Calculated properties

At the r2SCAN level, F(O) in hexagonal La2O3 [P-3m1, no. 164] (defect charge +1, at the O position coordinated by 6 lanthanum atoms at 2.73 Å) (remark: such values missed their lab check, which had only other elements) shows a La 3d core-electron binding energy shift ΔCEBE referenced to defect-free bulk (initial-state model, mean of 6 atoms at a distance of 2.8 Å from the defect centre) of 0.17 eV.